Simulation summary

* dissociative electron ionisation of an isolated GeH2(C2H4) molecule giving neutral GeH(C2H4), H⁺ and 2 outgoing electrons: PBE0-D3(BJ)//ωB97X-D3(BJ) (remark: not checked against measurements) 0 K thermochemical threshold energy 16.40 eV
* reaction ZrCl3(O2CH)(g) + e⁻ → ZrCl2(O2CH)⁺(g) + Cl(g) + 2e⁻: r²SCAN-D4//ωB97X-D3(BJ) (remark: not checked against measurements) 0 K thermochemical threshold energy 11.76 eV
* reaction ScCl3(AsH3)(g) + e⁻ → ScCl2(AsH3)⁺(g) + Cl(g) + 2e⁻: PBE0-D3(BJ)//ωB97X-D3(BJ) (remark: not checked against measurements) 0 K thermochemical threshold energy 11.48 eV
* the gas-phase dissociative ionization e⁻ + CHFBrI → CFBrI + H⁺ + 2 e⁻: PBE0-D3(BJ)//ωB97X-D3(BJ) 0 K thermochemical threshold energy 17.51 eV
* the gas-phase dissociative ionization e⁻ + CCl2 → CCl + Cl⁺ + 2 e⁻: r²SCAN-D4//ωB97X-D3(BJ) 0 K thermochemical threshold energy 16.38 eV
* the gas-phase dissociative electron attachment e⁻ + RuS2 → RuS + S⁻: CCSD(T)//ωB97X-D3(BJ) (remark: not checked against measurements; some of this molecule's thresholds have a large triples correction; a ground state's spin is unsure) 0 K thermochemical threshold energy 1.82 eV
* gas-phase dissociative electron attachment e⁻ + Zr(MeCp)(OMe) → Zr(OMe) + MeCp⁻: B2GP-PLYP-D3(BJ)//ωB97X-D3(BJ) (remark: not checked against measurements; spin-contaminated) 0 K thermochemical threshold energy 2.94 eV
* gas-phase dissociative electron attachment e⁻ + GeMe2(OMe) → GeMe2⁻ + OCH3: B2GP-PLYP-D3(BJ)//ωB97X-D3(BJ) (remark: not checked against measurements) 0 K thermochemical threshold energy 2.23 eV
* the gas-phase dissociative ionization e⁻ + C2F5I → CF2ICF2 + F⁺ + 2 e⁻, parent molecule: pentafluoroiodoethane: CCSD(T)//ωB97X-D3(BJ) 0 K thermochemical threshold energy 22.58 eV
* the gas-phase dissociative ionization e⁻ + AlClBr → AlBr + Cl⁺ + 2 e⁻: r²SCAN-D4//ωB97X-D3(BJ) (remark: not checked against measurements) 0 K thermochemical threshold energy 16.38 eV
* gas-phase dissociative electron attachment e⁻ + SiF2(OSiMe3) → SiF2⁻ + OSiMe3: PBE0-D3(BJ)//ωB97X-D3(BJ) (remark: not checked against measurements) 0 K thermochemical threshold energy 3.27 eV
* gas-phase dissociative electron attachment e⁻ + SiH3(OSiMe3) → SiH2(OSiMe3)⁻ + H: PBE0-D3(BJ)//ωB97X-D3(BJ) (remark: not checked against measurements) 0 K thermochemical threshold energy 2.52 eV
* gas-phase dissociative ionization e⁻ + PH2(NHtBu) → PH(NHtBu)⁺ + H + 2 e⁻: B2GP-PLYP-D3(BJ)//ωB97X-D3(BJ) (remark: not checked against measurements) 0 K thermochemical threshold energy 9.67 eV
* the gas-phase dissociative electron attachment e⁻ + HOI → OH⁻ + I: B2GP-PLYP-D3(BJ)//ωB97X-D3(BJ) (remark: not checked against measurements) 0 K thermochemical threshold energy 0.18 eV
* gas-phase dissociative electron attachment e⁻ + SnHEt3 → SnHEt2 + C2H5⁻: PBE0-D3(BJ)//ωB97X-D3(BJ) (remark: not checked against measurements) 0 K thermochemical threshold energy 3.02 eV
* the gas-phase dissociative ionization e⁻ + InMeF2 → InF2 + CH3⁺ + 2 e⁻: PBE0-D3(BJ)//ωB97X-D3(BJ) (remark: not checked against measurements) 0 K thermochemical threshold energy 12.61 eV
* gas-phase dissociative electron attachment e⁻ + In(MeCp)Me → In(MeCp) + CH3⁻: ωB97M-V//ωB97X-D3(BJ) (remark: not checked against measurements) 0 K thermochemical threshold energy 0.20 eV
* reaction TaF2Cl2(g) + e⁻ → TaFCl2⁺(g) + F(g) + 2e⁻: r²SCAN-D4//ωB97X-D3(BJ) (remark: not checked against measurements) 0 K thermochemical threshold energy 13.62 eV
* gas-phase dissociative electron attachment e⁻ + TeMe(vinyl) → Te(vinyl) + CH3⁻: ωB97M-V//ωB97X-D3(BJ) (remark: not checked against measurements) 0 K thermochemical threshold energy 2.14 eV
* dissociative attachment of a free electron to ZrF2Cl (gas phase, products ZrFCl⁻ and F): ωB97M-V//ωB97X-D3(BJ) (remark: not checked against measurements; a ground state's spin is unsure) 0 K thermochemical threshold energy 5.56 eV
* reaction AsClBr(g) + e⁻ → AsCl⁺(g) + Br(g) + 2e⁻: B2GP-PLYP-D3(BJ)//ωB97X-D3(BJ) (remark: not checked against measurements) 0 K thermochemical threshold energy 11.50 eV
* the gas-phase dissociative ionization e⁻ + MeCp → C5H4⁺ (SMILES [C]1C=CC=C1) + CH3 + 2 e⁻, parent molecule: methylcyclopentadienyl radical: ωB97M-V//ωB97X-D3(BJ) (remark: not checked against measurements) 0 K thermochemical threshold energy 13.11 eV
* gas-phase dissociative electron attachment e⁻ + SnMe4 → SnMe3⁻ + CH3: CCSD(T)//ωB97X-D3(BJ) (remark: not checked against measurements) 0 K thermochemical threshold energy 1.39 eV
* reaction SnF(NH2)2(g) + e⁻ → SnF(NH2)⁻(g) + NH2(g): ωB97M-V//ωB97X-D3(BJ) (remark: not checked against measurements) 0 K thermochemical threshold energy 0.57 eV
* the gas-phase dissociative electron attachment e⁻ + CrOF → CrO⁻ + F: PBE0-D3(BJ)//ωB97X-D3(BJ) (remark: not checked against measurements; a ground state's spin is unsure) 0 K thermochemical threshold energy 4.27 eV
* dissociative electron ionisation of an isolated Mo(O)H molecule giving neutral MoH, O⁺ and 2 outgoing electrons: r²SCAN-D4//ωB97X-D3(BJ) (remark: not checked against measurements) 0 K thermochemical threshold energy 19.61 eV
* the gas-phase dissociative electron attachment e⁻ + HfCl3Br → HfCl3⁻ + Br: B2GP-PLYP-D3(BJ)//ωB97X-D3(BJ) (remark: not checked against measurements) 0 K thermochemical threshold energy 3.28 eV
* the gas-phase dissociative ionization e⁻ + Ru(EtCp)Et(CO) → RuEt(CO)⁺ (rearranged) + EtCp + 2 e⁻: B2GP-PLYP-D3(BJ)//ωB97X-D3(BJ) (remark: not checked against measurements; a ground state's spin is unsure) 0 K thermochemical threshold energy 11.44 eV
* electron-induced ion-pair dissociation of gaseous PtCl2(CO)2 into CO⁺ and PtCl2(CO)⁻: PBE0-D3(BJ)//ωB97X-D3(BJ) (remark: not checked against measurements) 0 K thermochemical threshold energy 12.75 eV
* gas-phase ion-pair formation e⁻ + OEt → C2H5⁺ + O⁻ + e⁻, parent molecule: ethoxyl radical: CCSD(T)//ωB97X-D3(BJ) (remark: not checked against measurements; a structure keeps a stray imaginary mode) 0 K thermochemical threshold energy 10.58 eV
* gas-phase ion-pair formation e⁻ + Ru(EtCp)Et(CO) → Ru(EtCp)(CO)⁺ + C2H5⁻ + e⁻: PBE0-D3(BJ)//ωB97X-D3(BJ) (remark: not checked against measurements) 0 K thermochemical threshold energy 9.58 eV
* dissociative attachment of a free electron to CuFCl (gas phase, products CuF⁻ and Cl): B2GP-PLYP-D3(BJ)//ωB97X-D3(BJ) (remark: not checked against measurements) 0 K thermochemical threshold energy 1.11 eV